First-principles data

## monoclinic manganese vanadium aluminum boride MnVAlB2 in No. 12
WC results
remark: doubtful: it includes the strain energy of another functional's geometry
mixing energy relative to Mn2AlB2 and V2AlB2 in the Cmmm structure: -17.56 meV per atom

## monoclinic manganese vanadium aluminum boride Mn3VAl2B4 in No. 8
LDA results
remark: doubtful: it includes the strain energy of another functional's geometry
mixing energy relative to Mn2AlB2 and V2AlB2 in the Cmmm structure: -12.68 meV per atom